Simulation summary

HLE16 predicts that the CdHg4Te5(100) surface (#44) (9.2 Å film) has an ionization energy of 6.50 eV.